Computed values

1. intermediate species in the vapor-phase ligand exchange of RuCl2(CO)3 with Al(CH3)3 producing Ru(CH3)Cl(CO)3 and Al(CH3)2Cl, singlet, with both the old and the new bonds: ωB97X-D3(BJ) distance between the Al and Cl atoms that become bonded in the reaction 2.23 angstrom, Mayer bond order (MBO) of the Al–Cl bond created during the reaction 0.67